Calculated properties

Q: What does r²SCAN+rVV10 give for Tl₂Sn₂S₃ in C2/c?
A: The second-order elastic constant C46 is 6.6 GPa.

Q: What does r2SCAN meta-GGA give for Sc₆ZrIn in P4/mmm?
A: The EFG V_zz (Zr) is 2.94 ×10²¹ V/m², the Zr quadrupolar asymmetry parameter η_Q is 0.00, the magnitude of the Zr quadrupole coupling constant is 12.5 MHz, the maximum zirconium nuclear quadrupole resonance (NQR) frequency is 3.75 MHz, the EFG V_zz (In) is 7.67 ×10²¹ V/m² and the In quadrupolar asymmetry parameter η_Q is 0.00.

Q: What does r2SCAN meta-GGA give for tetragonal titanium hydride?
A: The electronic DOS at the Fermi energy is 0.29 per eV per atom.

Task: estimate the r2SCAN meta-GGA result for Sc3HgO in Pm-3m.
Answer: atomic volume 17.0 Å³ per atom

Q: What does r²SCAN+rVV10 give for BaAu2BiSb in P21/m?
A: The plasma frequency ω_p is 3.79 eV, the v_F,rms is 6.78 ×10⁵ m/s, the product of electrical resistivity ρ and carrier mean free path λ is 25.0 ×10⁻¹⁶ Ω m², the plasma frequency along the direction where it is lowest is 2.21 eV, the max. plasma freq. is 4.51 eV and the electrical resistivity times electron mean free path (ρ·λ) for transport along the best axis is 19.1 ×10⁻¹⁶ Ω m².

Task: estimate the r2SCAN meta-GGA result for CsRb₂Pb₂F₇ in C2/m.
Answer: r²SCAN bandgap excluding SOC 3.90 eV

Q: What does r2SCAN meta-GGA give for Sc₂Mg₂Ag₂AuZn in P4̄m2?
A: The σ_abs/V for a small spherical nanoparticle in water at λ = 400–700 nm is 28 μm²/μm³ and the σ_abs/V for a small spherical nanoparticle in water at λ = 700–1350 nm is 5.2 μm²/μm³.

Task: estimate the r²SCAN+rVV10 result for Sr₂Y₄Sb₃N₂ in I4/mmm.
Answer: electronic DOS at the Fermi energy 0.25 per eV per atom